Computed values

Calculations on gaseous Mo(CO)5⁻ (anion of: pentacarbonylmolybdenum) with ωB97M-V//ωB97X-D3(BJ) yield a ground state multiplicity M of 2. Calculations on gaseous [MoH5]2 with ωB97M-V//PBE0-D3(BJ) yield an electronic ground-state spin multiplicity of 1. With ωB97M-V//ωB97X-D3(BJ), we obtain for gaseous CrMe⁺ (cation of: methylchromium) a ground state multiplicity M of 5. Calculations on gaseous RuF2(CO)2⁻ (anion of: dicarbonyldifluororuthenium) with ωB97M-V//ωB97X-D3(BJ) yield a ground state multiplicity M of 2. With ωB97M-V//ωB97X-D3(BJ), we obtain for gaseous CoF2⁻ (anion of: cobalt difluoride) a ground state multiplicity M of 3. Calculations on gaseous Ir(EtCp)(CO)⁺ (cation of: carbonyl(ethylcyclopentadienyl)iridium) with ωB97M-V//ωB97X-D3(BJ) yield a ground state multiplicity M of 2. With ωB97M-V//ωB97X-D3(BJ), we obtain for gaseous POI (name: iodooxophosphorus) a ground state multiplicity M of 1. Calculations on gaseous Ag(C5Me5) with ωB97M-V//PBE0-D3(BJ) yield an electronic ground-state spin multiplicity of 1. Calculations on gaseous CrS (name: chromium monosulfide) with ωB97M-V//ωB97X-D3(BJ) (remark: spin-contaminated) yield a ground state multiplicity M of 5. With ωB97M-V//ωB97X-D3(BJ), we obtain for gaseous CH2⁻ (anion of: methylene) a ground state multiplicity M of 2. Calculations on gaseous Fe(OAc)2 (name: bis(acetato)iron) with ωB97M-V//ωB97X-D3(BJ) yield a ground state multiplicity M of 5. With ωB97M-V//PBE0-D3(BJ), we obtain for gaseous WOBr an electronic ground-state spin multiplicity of 4. With ωB97M-V//ωB97X-D3(BJ), we obtain for gaseous VCl3I⁺ (cation of: trichloroiodovanadium) a ground state multiplicity M of 1. Calculations on gaseous SbMe2⁻ (anion of: dimethylantimony) with ωB97M-V//ωB97X-D3(BJ) yield a ground state multiplicity M of 1. Calculations on gaseous YO⁻ (anion of: yttrium monoxide) with ωB97M-V//ωB97X-D3(BJ) yield a ground state multiplicity M of 1. Calculations on gaseous V(nPr)Cl3 with ωB97M-V//PBE0-D3(BJ) yield an electronic ground-state spin multiplicity of 2. Calculations on gaseous AgI with ωB97M-V//PBE0-D3(BJ) yield an electronic ground-state spin multiplicity of 1. With ωB97M-V//PBE0-D3(BJ), we obtain for gaseous Mn(MeCp)2 (remark: a ground state's spin is unsure) an electronic ground-state spin multiplicity of 2. With ωB97M-V//ωB97X-D3(BJ), we obtain for gaseous Ir(NMe2)2⁻ (anion of: bis(dimethylamido)iridium) a ground state multiplicity M of 1. Calculations on gaseous MoMeCl (name: chloro(methyl)molybdenum) with ωB97M-V//ωB97X-D3(BJ) yield a ground state multiplicity M of 5. Calculations on gaseous HfMe(NMe2)⁻ (anion of: (dimethylamido)(methyl)hafnium) with ωB97M-V//ωB97X-D3(BJ) (remark: more diffuse functions might bind the anion more) yield a ground state multiplicity M of 2. With ωB97M-V//ωB97X-D3(BJ), we obtain for gaseous Sc(MeCp)⁻ (anion of: (methylcyclopentadienyl)scandium) a ground state multiplicity M of 2. Calculations on gaseous GaMe(NHtBu)⁺ (cation of: (tert-butylamido)(methyl)gallium) with ωB97M-V//ωB97X-D3(BJ) yield a ground state multiplicity M of 1. Calculations on gaseous ReO2H⁺ (cation of: hydridodioxorhenium) with ωB97M-V//ωB97X-D3(BJ) yield a ground state multiplicity M of 2. Calculations on gaseous Si(CH2)(CH3)2(N(CH3)2) with ωB97M-V//ωB97X-D3(BJ) yield a multiplicity of the most stable spin state of 2. Calculations on gaseous ReOCl2⁺ (cation of: dichlorooxorhenium) with ωB97M-V//ωB97X-D3(BJ) (remark: a ground state's spin is unsure) yield a ground state multiplicity M of 3. With ωB97M-V//ωB97X-D3(BJ), we obtain for gaseous Al(OSiH3) (name: (siloxo)aluminium) a ground state multiplicity M of 1. With ωB97M-V//ωB97X-D3(BJ), we obtain for gaseous Ir(OAc)3⁻ (anion of: tris(acetato)iridium) a ground state multiplicity M of 2. Calculations on gaseous TaBr4⁺ (cation of: tantalum tetrabromide) with ωB97M-V//ωB97X-D3(BJ) yield a ground state multiplicity M of 1. Calculations on gaseous B(SH)2⁺ (cation of: bis(sulfanyl)boron) with ωB97M-V//ωB97X-D3(BJ) yield a ground state multiplicity M of 1. With ωB97M-V//ωB97X-D3(BJ), we obtain for gaseous Co(SiH3)(CO)4⁺ (cation of: tetracarbonyl(silyl)cobalt) a ground state multiplicity M of 2. With ωB97M-V//ωB97X-D3(BJ), we obtain for gaseous MoO(OEt)⁺ (cation of: ethoxooxomolybdenum) a ground state multiplicity M of 3.